DFT results

## Ca-Pd-In compound CaPd4In2 (I4/mcm, no. 140), (100) facet, film thickness 7.9 Å
PET-OMat-S (machine-learned potential) results
surface energy: 1.03 J m⁻²

## Mo-Al compound Mo2Al (P-3m1, no. 164), (10-11) facet, film thickness 6.6 Å
HSE results
remark: doubtful: it includes the strain energy of another functional's geometry
surface energy: 2.64 J m⁻²

## Sr2VN3 (strontium vanadium nitride) (C2/c, no. 15), (001) facet, film thickness 12.2 Å
r2SCAN+rVV10 results
surface energy: 1.20 J m⁻²

## NbNiSi (niobium nickel silicide) (Pnma, no. 62), (100) facet, film thickness 9.3 Å
SevenNet-0 (machine-learned potential) results
surface energy: 2.46 J m⁻²

## CaFePN (P4/nmm), (100) surface, 5.4 Å film
MACE-MPA-0 (machine-learned potential) results
surface energy: 1.67 J m⁻²

## Mn2Fe3Pd3Ni2 (P4mm), (110) surface, 7.6 Å film
HSEsol results
remark: not the ground state; doubtful: it includes the strain energy of another functional's geometry
surface energy: 1.75 J m⁻²

## Zr2Si (zirconium silicide) (I4/mmm, no. 139), (100) facet, film thickness 3.9 Å
DFT-LDA results
remark: doubtful: it includes the strain energy of another functional's geometry
surface energy: 2.10 J m⁻²

## WSi (P4/nmm), (001) surface, 11.2 Å film
HISS results
remark: doubtful: it includes the strain energy of another functional's geometry
surface energy: 4.96 J m⁻²

## Ni2Ge3O8 (C2/m), (110) surface, 14.6 Å film
CHGNet 0.3.0 (machine-learned potential) results
surface energy: 0.85 J m⁻²

## Rh-Sn compound RhSn (P6_3/mmc, no. 194), (10-10) facet, film thickness 10.1 Å
r2SCAN+SOC results
remark: doubtful: it includes the strain energy of another functional's geometry
surface energy: 1.21 J m⁻²

## Yb-Cu-Bi compound YbCuBi (P6_3mc, no. 186), (10-10) facet, film thickness 7.9 Å
HSE results
remark: doubtful: it includes the strain energy of another functional's geometry
surface energy: 0.91 J m⁻²

## Ti-Ni-Al compound Ti2NiAl (I4/mmm, no. 139), (100) facet, film thickness 10.3 Å
DFT-LDA results
remark: doubtful: it includes the strain energy of another functional's geometry
surface energy: 2.10 J m⁻²

## Ca-Pd-Ni compound Ca3PdNi (P2_1/m, no. 11), (010) facet, film thickness 8.3 Å
r²SCAN results
surface energy: 0.84 J m⁻²

## Ca-Au-Bi compound CaAuBi (F-43m, no. 216), (110) facet, film thickness 9.7 Å
HSE12s results
remark: doubtful: it includes the strain energy of another functional's geometry
surface energy: 0.66 J m⁻²

## Sc-Zn-In compound ScZnIn2 (Cmcm, no. 63), (001) facet, film thickness 9.9 Å
mBEEF results
remark: doubtful: it includes the strain energy of another functional's geometry
surface energy: 0.81 J m⁻²

## ScZr2Co (Pnma), (001) surface, 8.5 Å film
PET-OMAD-S (machine-learned potential) results
surface energy: 1.63 J m⁻²